Computed values

r2SCAN gives Sc2Zn3In in Fmmm (remark: metallic, and in good metals electrons carry most of the heat) a B/G of 1.48, a longitudinal sound velocity v_L of 5.09 km s⁻¹, a transverse elastic wave velocity v_t of 3.03 km s⁻¹, an average sound velocity of 3.36 km s⁻¹, a θ_Debye of 378 K and a minimal lattice thermal conductivity (k_min) of 0.89 W/(m·K).
r2SCAN+rVV10 predicts that K2Al2Sb3 in P21/c has a m_e* along b of 0.19 m_e, a m_e* at 2° from the (100) plane normal of 0.93 m_e and an electron effective mass at 2° from the c axis of 7.9 m_e.
r2SCAN predicts that FeNi2RhN in P4/mmm has an electric field gradient V_zz at Fe of -3.47 ×10²¹ V/m², a (V_xx − V_yy)/V_zz at the Fe site of 0.00, an electric field gradient V_zz at Ni of 2.02 ×10²¹ V/m², a (V_xx − V_yy)/V_zz at the Ni site of 0.19, a Ni NQCC (absolute value) of 7.93 MHz and a highest ν_NQR(Ni) of 3.99 MHz.
r2SCAN predicts that YRu2Ga2C in P4/mmm has an ε″ (interband, 3 eV) of 11 and an ε″ (interband, 5 eV) of 10.